1. single interstitial Zr atom in a-Ta₅₀N₃₂O₁₈, relaxation started from the biggest holes in the network, averaged over sites: PBEsol on r²SCAN geometries (remark: the same calculation in r2SCAN missed its lab check; a learned potential made the glass; an estimate, as the glass settled further at some sites; single hops understate the barrier to diffusion) E_sol(TS) of the lowest-barrier hop, ref. bulk Zr -0.36 eV
2. amorphous oxide of Ga and Zn in the atomic ratio 5:1, O atom (bonded to 3 Ga; 2.62 Å from the defect) at interstitial H (charge -1; as H on metal; nearest metals Ga at 1.6 Å, Ga at 2.3 Å, Ga at 2.8 Å, Ga at 2.9 Å and Zn at 3.0 Å): LAK on r²SCAN geometries (remark: such values missed their lab check; a learned potential made the glass; usually not the lowest form at this charge) C_Q (e²qQ/h) of ¹⁷O 5.05 MHz
3. [Ca(C₆H₅O₂)(H₂O)₅]+ (solvent: water), pentagonal bipyramidal, singlet, ligand bound by 1 phenolic O and 1 phenolic OH, protonated at coordinated phenolic O; ligand, in any protonation state: catecholate: B3LYP-D4/C-PCM with 12 explicit outer waters ⟨r(Ca–O_phenolic)⟩ 2.389 Å, mean bond length from Ca to the ligand's phenolic OH 2.446 Å, mean Ca–O(water) bond distance 2.457 Å, H-bond count with outer waters (solute as donor) 11, count of accepted hydrogen bonds from outer-sphere water 6
4. H₃PO₄-mediated Si–N bond breaking with H₃O⁺ participation in the SiF₃-NHSiH₃ cluster model of SiN_x in aqueous media, explicit solvation by 3 extra waters, 1 molar etchant in preassociated form, associative channel: LC-ωPBE-D3(BJ)/SMD//B3LYP-D4 (remark: this method missed its lab check; the change with temperature is unreliable; ωB97M-V's Si-N barriers are far below those from measured etch rates) log10 of the Eyring rate constant per bond (s⁻¹) at 160 °C and 1 M preassociated etchant 5.3
5. the reaction Ta(CH3)(NH)Cl* → Ta(NH)Cl* + CH3* on N-terminated ε-TaN(10-11): harmonic transition-state theory on RPBE//rev-vdW-DF2 log10 of the forward rate constant in s⁻¹ at 200 °C 5.7, log10 of the forward rate constant in s⁻¹ at 300 °C 7.0, log10 of the forward rate constant in s⁻¹ at 400 °C 8.0, log10 of the reverse rate constant in s⁻¹ at 300 °C, per site at unit coverages 6.8
6. hydrogenated amorphous silicon carbonitride (SiCN:H) with 21% H (modelled as Si46N32C26H28), one Kr atom, at one cell's bottleneck, in a ring of 10 Si, 7 C and 3 N atoms, centred 1.73 Å from the nearest atom of the undisturbed glass, closest contact Kr to H 2.34 Å, at the transition state: r²SCAN+rVV10 (remark: the glass is a bond-switching model) krypton partial charge from Bader analysis 0.00 e, max. atomic displ. (host atoms) 0.84 Å, E_strain (glass) 0.68 eV
7. wurtzite AlN, pair made of a titanium atom occupying an aluminum lattice site and a germanium atom occupying an aluminum lattice site, lowest-energy configuration for each charge state: DFT-HSE06 (remark: its two charges lie on unlike sites or axes; not checked against measurements) (+1/-1) charge transition level above the VBM at -1.5% hydrostatic volume change 4.462 eV, (+1/-1) charge transition level above the VBM at +1.5% hydrostatic volume change 4.341 eV, Fermi level above E_V at which the stable charge state changes between +1 and -1, with -2% biaxial strain in the (001) plane 4.610 eV, Fermi level above E_V at which the stable charge state changes between +1 and -1, with +2% biaxial strain in the (001) plane 4.175 eV, (+1/-1) charge transition level above the VBM at -1% strain under uniaxial stress along [100], most favorable defect orientation 4.446 eV, (+1/-1) charge transition level above the VBM at +1% strain under uniaxial stress along [100], most favorable defect orientation 4.363 eV
8. aqueous cleavage of the Si-Ge bond of SiH2-Ge on an edge of a ten-atom cage cut from silicon and capped with H, as on a (100) face, with Si elsewhere (a cluster model of SiGe) by F⁻, 3 extra explicit H2O, [etchant] = 1 M, associative pathway: PBE0-D3(BJ)/SMD//B3LYP-D4 (remark: this method missed its lab check; the change with temperature is unreliable; ωB97M-V's barriers for Ge and SiGe are far above those from measured etch rates) base-10 logarithm of the per-bond Eyring rate in s⁻¹ at 80 °C and an etchant concentration of 1 mol L⁻¹ -2.7
9. adsorbate-free Co(0001), C atom (bonded to 3 H and C) of intact adsorbed BuOH, coverage = 1.19/nm2: PBEsol ΔSCF on r²SCAN+rVV10 geometries (remark: not checked against measurements; the hole is probably overscreened in this small cell) core-level C 1s binding-energy shift (relative to C bonded to 3 H and C in gaseous BuOH, after adding the adsorbate-free surface's work function) -0.69 eV
10. amorphous Ga-Zn oxide (Ga:Zn = 1:5), Zn atom (bonded to 4 O; 3.56 Å from the defect) at interstitial H (charge -1; as H on metal; nearest metals Zn at 1.6 Å, Zn at 1.7 Å, Zn at 2.7 Å, Zn at 2.9 Å and Zn at 3.0 Å): DFT-r2SCAN (remark: not checked against measurements; a learned potential made the glass; usually not the lowest form at this charge; includes a lasting rearrangement of the glass; without the cell's charged background, about 0.2 eV higher per unit of positive charge; with the core hole its sign may differ) Zn 1s BE shift (initial state only) vs. mean Zn BE of the defect-free film -0.16 eV, initial-state Zn 1s core-level binding energy shift relative to the same atom in the defect-free structure -0.43 eV
11. Si₃Ge (P-4m2) containing 1.5×10²¹ Tl atoms/cm³ in place of 12.5% of the Ge atoms, periodically doped ordered alloy, neutral impurities, r2SCAN cell parameters from before doping, excluding SOC: DFT-r2SCAN (remark: the same calculation in HSE06 missed its lab check) calculated E_g(doped) − E_g(undoped), taken between host-like band edges -0.280 eV
12. wurtzite GaN (space group No. 186), pair made of a scandium atom occupying a gallium lattice site and a calcium atom occupying a gallium lattice site, charge 0, spin 1/2, about C1 symmetry, nucleus: Ga with 4 N at 1.93 to 1.95 Å, 3.36 Å from the atom with the most spin: PBEsol on HSE06 geometries (remark: the isotropic part lacks core polarization) Fermi contact term for ⁶⁹Ga -14.6 MHz, b(⁶⁹Ga) (axial hf term, A∥ = a + 2b) 0.54 MHz
13. InP (space group No. 216), ordered alloy with magnesium at a site fraction x = 1/8 on the indium sublattice, cell formula In₇MgP₈, SG F4̄3m, charge 0, shear plane (111), shear direction [112̄], other σ_ij = 0: DFT-r2SCAN true (Cauchy) shear stress when sheared by 1.4% 0.26 GPa, true (Cauchy) shear stress when sheared by 3.5% 0.64 GPa, true (Cauchy) shear stress when sheared by 7% 1.23 GPa, true (Cauchy) shear stress when sheared by 10.5% 1.79 GPa, true (Cauchy) shear stress when sheared by 14% 2.29 GPa, true (Cauchy) shear stress when sheared by 17.5% 2.71 GPa
14. the reaction Si2H6* → SiH3SiH2* + H* on Si-terminated tetragonal WSi2(112) precovered with 4.8 CH3 per nm², 1.24 nm² cell: harmonic transition-state theory on RPBE//rev-vdW-DF2 log10(reaction probability per collision from the gas) at 300 °C, site blocking by the layer ignored -18.6
15. cubic Y2O3 (space group Ia-3), Sb on Y's site, on the Y site with 6 O neighbours at a mean 2.28 Å, net spin 1 μB at charge -1 and 0 μB at charge -2: DFT-HSE06 (remark: one charge is never the lowest (negative U)) ε(-1/-2) − E_v 4.20 eV, E_c − ε(-1/-2) 1.45 eV
16. unsupported (101) nanosheet comprising 8 cationic layers of orthorhombic Pca21-ZrO₂, polar c axis, 2 N substituting 3 O, 1 times on each face per 37 Å² cell, positive and negative faces as set by the polarization at the cut: HSE06 on r²SCAN+rVV10 geometries (remark: not checked against measurements; the film left that phase as it relaxed, and what it became depends on the search) ΔE_vac (P+ surface minus P− surface) 0.01 eV